Computed values

When a pair of neutral Ag and Re atoms in vacuum (lowest electronic state found, relative to the separate atoms) is calculated with scalar-relativistic LDA (remark: not checked against measurements; lacks spin-orbit coupling, which matters here), the interaction energy (1.8 Å apart) is 5.720 eV, the interaction energy (2 Å apart) is 1.045 eV, the interaction energy (2.2 Å apart) is -0.858 eV and the interaction energy (2.4 Å apart) is -1.488 eV. We ran scalar-relativistic PBE0 on a pair of neutral Fe and Br atoms in vacuum (lowest electronic state found, relative to the separate atoms) (remark: not checked against measurements) and found that its interaction energy (1.2 Å apart) is 41.44 eV, its interaction energy (1.3 Å apart) is 25.43 eV, its interaction energy (1.4 Å apart) is 15.11 eV, its interaction energy (1.5 Å apart) is 8.348 eV, its interaction energy (1.6 Å apart) is 3.914 eV and its interaction energy (1.8 Å apart) is -0.801 eV. When a pair of neutral Be and Hg atoms in vacuum (lowest electronic state found, relative to the separate atoms) is calculated with scalar-relativistic CCSD(T) (remark: not checked against measurements), the interaction energy (1.1 Å apart) is 32.08 eV, the interaction energy (1.2 Å apart) is 21.66 eV, the interaction energy (1.3 Å apart) is 14.83 eV, the interaction energy (1.4 Å apart) is 10.23 eV, the interaction energy (1.5 Å apart) is 7.078 eV and the interaction energy (1.6 Å apart) is 4.896 eV. When a pair of neutral Mg and Ag atoms in vacuum (lowest electronic state found, relative to the separate atoms) is calculated with scalar-relativistic ωB97M-V (remark: not checked against measurements), the interaction energy (1.8 Å apart) is 2.895 eV, the interaction energy (2 Å apart) is 0.856 eV, the interaction energy (2.2 Å apart) is -0.093 eV and the interaction energy (2.4 Å apart) is -0.491 eV. We ran scalar-relativistic PBE0 on a pair of neutral C and La atoms in vacuum (lowest electronic state found, relative to the separate atoms) (remark: not checked against measurements) and found that its interaction energy (1 Å apart) is 55.77 eV, its interaction energy (1.1 Å apart) is 32.44 eV, its interaction energy (1.2 Å apart) is 17.46 eV, its interaction energy (1.3 Å apart) is 8.081 eV, its interaction energy (1.4 Å apart) is 2.335 eV and its interaction energy (1.5 Å apart) is -1.146 eV. We ran scalar-relativistic ωB97M-V on an isolated pair of neutral Cu and Ge atoms (lowest electronic state found, relative to the separate atoms) (remark: not checked against measurements) and found that its interaction energy (2 Å apart) is -1.607 eV. We ran scalar-relativistic MP2 on a pair of neutral He and Mn atoms in vacuum (lowest electronic state found, relative to the separate atoms) (remark: not checked against measurements) and found that its interaction energy (2 Å apart) is 0.805 eV, its interaction energy (2.2 Å apart) is 0.532 eV, its interaction energy (2.4 Å apart) is 0.347 eV, its interaction energy (2.6 Å apart) is 0.222 eV, its interaction energy (2.8 Å apart) is 0.139 eV and its interaction energy (3 Å apart) is 0.084 eV. We ran scalar-relativistic Hartree-Fock on an isolated pair of neutral Ar and Fe atoms (lowest electronic state found, relative to the separate atoms) (remark: not checked against measurements) and found that its interaction energy (3 Å apart) is 0.355 eV. We ran scalar-relativistic ωB97M-V on a pair of neutral K and Fe atoms in vacuum (lowest electronic state found, relative to the separate atoms) (remark: not checked against measurements) and found that its interaction energy (1.1 Å apart) is 43.75 eV, its interaction energy (1.2 Å apart) is 28.58 eV, its interaction energy (1.3 Å apart) is 18.72 eV, its interaction energy (1.4 Å apart) is 12.39 eV, its interaction energy (1.5 Å apart) is 8.419 eV and its interaction energy (1.6 Å apart) is 5.908 eV. When an isolated pair of neutral Cl and Xe atoms (lowest electronic state found, relative to the separate atoms) is calculated with scalar-relativistic ωB97M-V (remark: not checked against measurements), the interaction energy (1.2 Å apart) is 85.01 eV, the interaction energy (1.3 Å apart) is 58.00 eV, the interaction energy (1.4 Å apart) is 39.57 eV, the interaction energy (1.5 Å apart) is 27.17 eV, the interaction energy (1.6 Å apart) is 18.84 eV and the interaction energy (1.8 Å apart) is 9.069 eV. When a pair of neutral K and Cr atoms in vacuum (lowest electronic state found, relative to the separate atoms) is calculated with scalar-relativistic ωB97M-V (remark: not checked against measurements), the interaction energy (0.5 Å apart) is 910.1 eV, the interaction energy (0.6 Å apart) is 533.1 eV, the interaction energy (0.7 Å apart) is 306.0 eV, the interaction energy (0.8 Å apart) is 179.8 eV, the interaction energy (0.9 Å apart) is 114.1 eV and the interaction energy (1 Å apart) is 76.38 eV. We ran scalar-relativistic r2SCAN on a pair of neutral Cs and La atoms in vacuum (lowest electronic state found, relative to the separate atoms) (remark: not checked against measurements) and found that its interaction energy (0.35 Å apart) is 10880.1 eV, its interaction energy (0.4 Å apart) is 7497.6 eV, its interaction energy (0.45 Å apart) is 5350.7 eV, its interaction energy (0.5 Å apart) is 3820.7 eV, its interaction energy (0.6 Å apart) is 2089.1 eV and its interaction energy (0.7 Å apart) is 1272.1 eV. When a pair of neutral Rb and Xe atoms in vacuum (lowest electronic state found, relative to the separate atoms) is calculated with scalar-relativistic r2SCAN (remark: not checked against measurements), the interaction energy (3.5 Å apart) is 0.128 eV, the interaction energy (3.75 Å apart) is 0.064 eV and the interaction energy (4 Å apart) is 0.033 eV. We ran scalar-relativistic MP2 on a pair of neutral Zr and Sb atoms in vacuum (lowest electronic state found, relative to the separate atoms) (remark: not checked against measurements) and found that its interaction energy (0.4 Å apart) is 5583.1 eV, its interaction energy (0.45 Å apart) is 3983.0 eV, its interaction energy (0.5 Å apart) is 2948.5 eV, its interaction energy (0.6 Å apart) is 1707.5 eV, its interaction energy (0.7 Å apart) is 1009.5 eV and its interaction energy (0.8 Å apart) is 601.9 eV. When a pair of neutral Ca and Xe atoms in vacuum (lowest electronic state found, relative to the separate atoms) is calculated with scalar-relativistic LDA (remark: not checked against measurements), the interaction energy (3.25 Å apart) is 0.100 eV, the interaction energy (3.5 Å apart) is 0.016 eV, the interaction energy (3.75 Å apart) is -0.029 eV, the interaction energy (4 Å apart) is -0.051 eV and the interaction energy (4.4 Å apart) is -0.056 eV. When a pair of neutral Co and Xe atoms in vacuum (lowest electronic state found, relative to the separate atoms) is calculated with scalar-relativistic MP2 (remark: not checked against measurements), the interaction energy (0.9 Å apart) is 257.7 eV, the interaction energy (1 Å apart) is 157.6 eV, the interaction energy (1.1 Å apart) is 98.95 eV, the interaction energy (1.3 Å apart) is 41.49 eV, the interaction energy (1.4 Å apart) is 26.40 eV and the interaction energy (2.2 Å apart) is 0.561 eV. When a pair of neutral K and Pd atoms in vacuum (lowest electronic state found, relative to the separate atoms) is calculated with scalar-relativistic Hartree-Fock (remark: not checked against measurements), the interaction energy (0.25 Å apart) is 9182.7 eV, the interaction energy (0.3 Å apart) is 6132.8 eV, the interaction energy (0.35 Å apart) is 4177.0 eV, the interaction energy (0.4 Å apart) is 2912.4 eV, the interaction energy (0.45 Å apart) is 2101.2 eV and the interaction energy (0.5 Å apart) is 1554.3 eV. We ran scalar-relativistic LDA on a pair of neutral Ni and W atoms in vacuum (lowest electronic state found, relative to the separate atoms) (remark: not checked against measurements; lacks spin-orbit coupling, which matters here) and found that its interaction energy (1 Å apart) is 132.0 eV, its interaction energy (1.1 Å apart) is 77.00 eV, its interaction energy (1.2 Å apart) is 44.20 eV, its interaction energy (1.3 Å apart) is 24.57 eV, its interaction energy (1.4 Å apart) is 12.80 eV and its interaction energy (1.5 Å apart) is 5.654 eV. We ran scalar-relativistic MP2 on a pair of neutral Al and Mn atoms in vacuum (lowest electronic state found, relative to the separate atoms) (remark: not checked against measurements) and found that its interaction energy (0.45 Å apart) is 907.8 eV, its interaction energy (0.5 Å apart) is 669.9 eV, its interaction energy (0.6 Å apart) is 391.1 eV, its interaction energy (0.7 Å apart) is 245.5 eV, its interaction energy (0.9 Å apart) is 98.17 eV and its interaction energy (1 Å apart) is 60.69 eV. When a pair of neutral Ca and Br atoms in vacuum (lowest electronic state found, relative to the separate atoms) is calculated with scalar-relativistic MP2 (remark: not checked against measurements; less sure, as one determinant describes the pair poorly), the interaction energy (1.2 Å apart) is 59.12 eV. When a pair of neutral Zn and Ir atoms in vacuum (lowest electronic state found, relative to the separate atoms) is calculated with scalar-relativistic ωB97M-V (remark: not checked against measurements; lacks spin-orbit coupling, which matters here), the interaction energy (1.6 Å apart) is 10.48 eV, the interaction energy (1.8 Å apart) is 3.172 eV, the interaction energy (2 Å apart) is 0.349 eV and the interaction energy (2.2 Å apart) is -0.499 eV. When an isolated pair of neutral Ga and Nb atoms (lowest electronic state found, relative to the separate atoms) is calculated with scalar-relativistic MP2 (remark: not checked against measurements), the interaction energy (0.45 Å apart) is 2706.4 eV, the interaction energy (0.5 Å apart) is 1996.9 eV, the interaction energy (0.6 Å apart) is 1074.0 eV, the interaction energy (0.7 Å apart) is 593.8 eV, the interaction energy (0.8 Å apart) is 351.0 eV and the interaction energy (0.9 Å apart) is 218.3 eV. When an isolated pair of neutral Rb and Ba atoms (lowest electronic state found, relative to the separate atoms) is calculated with scalar-relativistic MP2 (remark: not checked against measurements), the interaction energy (0.4 Å apart) is 5523.9 eV, the interaction energy (0.45 Å apart) is 3941.6 eV, the interaction energy (0.6 Å apart) is 1706.0 eV, the interaction energy (0.7 Å apart) is 1014.9 eV, the interaction energy (0.8 Å apart) is 620.4 eV and the interaction energy (0.9 Å apart) is 402.3 eV. When an isolated pair of neutral Kr and Hg atoms (lowest electronic state found, relative to the separate atoms) is calculated with scalar-relativistic Hartree-Fock (remark: not checked against measurements), the interaction energy (1.4 Å apart) is 50.36 eV, the interaction energy (1.5 Å apart) is 35.08 eV, the interaction energy (1.6 Å apart) is 24.75 eV, the interaction energy (1.8 Å apart) is 12.80 eV, the interaction energy (2 Å apart) is 6.972 eV and the interaction energy (2.2 Å apart) is 3.964 eV. We ran scalar-relativistic r2SCAN on a pair of neutral Sr and Sn atoms in vacuum (lowest electronic state found, relative to the separate atoms) (remark: not checked against measurements) and found that its interaction energy (1.3 Å apart) is 72.56 eV, its interaction energy (1.4 Å apart) is 50.20 eV, its interaction energy (1.5 Å apart) is 34.77 eV, its interaction energy (1.6 Å apart) is 24.09 eV, its interaction energy (1.8 Å apart) is 11.54 eV and its interaction energy (2 Å apart) is 5.464 eV. We ran scalar-relativistic CCSD(T) on a pair of neutral Sc and I atoms in vacuum (lowest electronic state found, relative to the separate atoms) (remark: not checked against measurements) and found that its interaction energy (2.2 Å apart) is -1.781 eV. When an isolated pair of neutral Pd and Au atoms (lowest electronic state found, relative to the separate atoms) is calculated with scalar-relativistic PBE0 (remark: not checked against measurements), the interaction energy (0.4 Å apart) is 8104.6 eV, the interaction energy (0.45 Å apart) is 5631.8 eV, the interaction energy (0.5 Å apart) is 4029.2 eV, the interaction energy (0.6 Å apart) is 2213.8 eV, the interaction energy (0.7 Å apart) is 1272.9 eV and the interaction energy (0.8 Å apart) is 744.5 eV. When a pair of neutral He and Li atoms in vacuum (lowest electronic state found, relative to the separate atoms) is calculated with scalar-relativistic LDA (remark: not checked against measurements), the interaction energy (1.2 Å apart) is 1.283 eV, the interaction energy (1.3 Å apart) is 0.851 eV, the interaction energy (1.4 Å apart) is 0.592 eV, the interaction energy (1.5 Å apart) is 0.436 eV, the interaction energy (1.6 Å apart) is 0.341 eV and the interaction energy (1.8 Å apart) is 0.237 eV. We ran scalar-relativistic LDA on a pair of neutral Ar and Os atoms in vacuum (lowest electronic state found, relative to the separate atoms) (remark: not checked against measurements) and found that its interaction energy (0.3 Å apart) is 7890.1 eV, its interaction energy (0.35 Å apart) is 5278.9 eV, its interaction energy (0.4 Å apart) is 3642.6 eV, its interaction energy (0.45 Å apart) is 2561.8 eV, its interaction energy (0.5 Å apart) is 1841.9 eV and its interaction energy (0.6 Å apart) is 1018.9 eV. When a pair of neutral Ga and Te atoms in vacuum (lowest electronic state found, relative to the separate atoms) is calculated with scalar-relativistic PBE0 (remark: not checked against measurements), the interaction energy (0.8 Å apart) is 468.1 eV, the interaction energy (0.9 Å apart) is 284.7 eV, the interaction energy (1 Å apart) is 174.8 eV, the interaction energy (1.1 Å apart) is 109.5 eV, the interaction energy (1.2 Å apart) is 69.84 eV and the interaction energy (1.3 Å apart) is 44.97 eV. When an isolated pair of neutral N and Ca atoms (lowest electronic state found, relative to the separate atoms) is calculated with scalar-relativistic PBE0 (remark: not checked against measurements), the interaction energy (0.35 Å apart) is 920.9 eV, the interaction energy (0.4 Å apart) is 667.9 eV, the interaction energy (0.45 Å apart) is 501.0 eV, the interaction energy (0.6 Å apart) is 219.6 eV, the interaction energy (0.7 Å apart) is 122.9 eV and the interaction energy (0.8 Å apart) is 68.97 eV. When an isolated pair of neutral Mg and Tc atoms (lowest electronic state found, relative to the separate atoms) is calculated with scalar-relativistic LDA (remark: not checked against measurements), the interaction energy (1.1 Å apart) is 59.23 eV, the interaction energy (1.2 Å apart) is 37.90 eV, the interaction energy (1.3 Å apart) is 24.48 eV, the interaction energy (1.4 Å apart) is 16.14 eV, the interaction energy (1.5 Å apart) is 10.26 eV and the interaction energy (1.6 Å apart) is 6.412 eV.